Simulation summary

Mg2BN2Cl (space group C2/c)
functional: B3LYP
K_0: 72 GPa

CrNTi (space group P4/nmm, No. 129)
functional: HSE06
K_0: 293 GPa